DFT results

Q: What does r²SCAN give for monoclinic scandium niobium oxide Sc5Nb2O12 (space group No. 12)?
A: The lattice constant a is 11.64 Å, the lattice constant b is 5.620 Å, the lattice constant c is 7.037 Å, the density is 4.553 g/cm³, the mean distance to the nearest neighbour is 2.045 Å and the β of the conventional cell is 107.3 °.

Task: estimate the HSE06 result for rhombohedral Sn2SeS3 (space group No. 166).
Answer: lattice constant a 7.518 Å, lattice constant c 18.00 Å, density 4.667 g/cm³, mean distance to the nearest neighbour 2.592 Å and mean distance from Se to its 3 nearest neighbours 2.688 Å

Q: What does r²SCAN give for monoclinic Ge2Si3 (space group No. 8)?
A: The lattice constant a is 12.96 Å, the lattice constant b is 3.910 Å, the lattice constant c is 9.572 Å, the density is 3.611 g/cm³, the mean distance to the nearest neighbour is 2.374 Å and the β of the conventional cell is 119.5 °.

Task: estimate the r²SCAN result for monoclinic intermetallic BaInAu2Zn2 (space group No. 12).
Answer: lattice constant a 7.846 Å, lattice constant b 4.514 Å, lattice constant c 7.813 Å, density 9.324 g/cm³, mean distance to the nearest neighbour 2.829 Å and mean distance from In to its 12 nearest neighbours 2.997 Å